Calculated properties

| Formula | Space group | System | Method | Remark | Result |
|---|---|---|---|---|---|
| cubic mercury gallium oxide (HgGa₂O₄) | Fd3̄m, no. 227 | - | r2SCAN meta-GGA | - | formation enthalpy -1.5 eV/atom |
| triclinic nickel titanium molybdenum sulfide (NiTi₂Mo₁₄S₃₁) | P1, no. 1 | - | r2SCAN meta-GGA | - | volume 19 Å^3/atom |
| orthorhombic intermetallic VNiPd | Pmmn, no. 59 | neutral nickel vacancy defect, Ni-rich conditions | r2SCAN meta-GGA | - | formation enthalpy 1.9 eV |
| hexagonal potassium scandium telluride (KSc₂₄Te₂₇) | P6̄2m, no. 189 | - | r2SCAN+rVV10 | - | volume 28 Å^3/atom |
| Sr12Ge3SiO8 | I23 | (100) surface | r2SCAN meta-GGA | - | electron work function 2.1 eV |
| orthorhombic cobalt aluminum silicide (Co₃AlSi₅) | Imm2, no. 44 | - | r2SCAN meta-GGA | - | volumetric mass density 4.94 g/cm^3; energy above the lowest-energy combination of other phases 34 meV per atom; crystal binding energy relative to isolated atoms 4.95 eV/atom; total density of states (TDOS) at E_F 0.45 per eV per atom |
| monoclinic gold aluminum oxide (Au₅Al₆O₁₂) | P2/m, no. 10 | - | r2SCAN meta-GGA | - | formation enthalpy -2.2 eV/atom |
| orthorhombic gallium aluminum nitride (Ga₄AlN₅) | Cmc2₁, no. 36 | - | r2SCAN+rVV10 | - | formation enthalpy -0.9 eV/atom |
| rhombohedral intermetallic W₉FeAl | R3m, no. 160 | - | r2SCAN meta-GGA | - | bulk modulus B 271 GPa |
| tetragonal strontium tantalum oxide (SrTa₂O₆) | I4/mmm, no. 139 | (0 0 1) slab | r2SCAN meta-GGA | may be polar | E_surf 1.4 J/m2 |
| cubic silver niobium telluride (Ag₃NbTe₄) | P4̄3m, no. 215 | - | HSE06 hybrid DFT | - | calculated band-gap energy 1.6 eV |
| Y2Ge5 | Pmmn | (111) surface | r2SCAN meta-GGA | - | E_surf 0.9 J/m2 |